Task: estimate the r2SCAN result for BaAuAl₂ (R3m).
Answer: absorption cross section per unit volume of a small sphere in water from 400 to 700 nm 22 μm²/μm³ and absorption cross section per unit volume of a small sphere in water from 700 to 1350 nm 8.5 μm²/μm³